{"formula": "rhombohedral CuCr2IO6", "sg": "R3", "xc": "PBEsol", "formation energy per atom [eV per atom]": -1.08}
{"formula": "tetragonal V3NbFe2", "sg": "P4/mmm", "xc": "PBEsol", "DOS within ~0.2 eV of EF [states/eV per atom]": 1.283, "spin polarization ratio near the Fermi energy [%]": 33.40, "Voigt–Reuss–Hill shear modulus [GPa]": 36.73, "polycrystalline Young's modulus (Hill) [GPa]": 104.1, "single-crystal elastic constant C11 [GPa]": 248.8, "single-crystal elastic constant C12 [GPa]": 193.0}
{"formula": "trigonal TiCo2As2", "sg": "P-3m1", "case": "uniaxially strained by +1.5% along [1-100]", "xc": "r2SCAN", "unit cell dimension a [angstrom]": 3.814, "c [angstrom]": 5.844, "volumetric mass density [g cm⁻³]": 7.197, "average nearest-neighbor distance [angstrom]": 2.339, "smallest first-neighbour distance of titanium [angstrom]": 2.636, "maximum first-shell bond length around titanium [angstrom]": 2.659}
{"formula": "monoclinic CrCoFe6Pt2Ni6", "sg": "Cm", "xc": "PET-OMat-S (machine-learned potential)", "formation energy per atom [eV per atom]": -0.04}
{"formula": "tetragonal CuZnHgBSe4", "sg": "I-4", "case": "uniaxially strained by +0.5% along [100]", "xc": "r2SCAN", "conduction-band effective mass [m_0]": 0.09}
{"formula": "La2PdPtGa4Al8", "sg": "I4/mmm", "xc": "r2SCAN", "unit cell dimension a [angstrom]": 6.064, "c [angstrom]": 16.42, "volumetric mass density [g cm⁻³]": 5.908, "average nearest-neighbor distance [angstrom]": 2.611}
{"formula": "rhombohedral Pb3Si4C3", "sg": "R3m", "xc": "PET-OMat-S (machine-learned potential)", "single-crystal elastic constant C11 [GPa]": 78.41, "single-crystal elastic constant C12 [GPa]": 25.95, "single-crystal elastic constant C13 [GPa]": 1.81, "single-crystal elastic constant C33 [GPa]": 4.95, "single-crystal elastic constant C44 [GPa]": -0.67}
{"formula": "Cu2Ge", "sg": "P4/nmm", "xc": "SevenNet-l3i5 (machine-learned potential)", "atomic volume [Å3/atom]": 14.0}
{"formula": "tetragonal URh2Si2", "sg": "P4/nmm", "xc": "PBEsol", "remark": "without LO-TO splitting", "highest optical phonon frequency at Γ [cm-1]": 434}
{"formula": "rhombohedral In2Al5Sb6As", "sg": "R3m", "case": "-1.5% isotropic strain within the (0001) plane", "xc": "HSE06", "theoretical band gap [eV]": 0.62}
{"formula": "orthorhombic Mo3WTe8", "sg": "Imm2", "xc": "rev-vdW-DF2", "remark": "doubtful: two programs disagree under rev-vdW-DF2", "hole effective mass (harmonic mean over directions) [m_0]": 1.524}
{"formula": "tetragonal HfCoGe2", "sg": "P4/nmm", "xc": "r2SCAN", "formation energy per atom [eV per atom]": -0.44}